Simulation summary

1. gas-phase addition Mo((CH3)3CN)2(N(CH3)2)2 + HCl → Mo((CH3)3CNH)((CH3)3CN)(N(CH3)2)2Cl: ωB97X-D3(BJ) first reactant's Hirshfeld charge on molybdenum 0.76 e, length of the hydrogen–chlorine bond that reacts in the second reactant 1.28 Å, Mayer bond order of the second reactant's reacting hydrogen–chlorine bond 0.99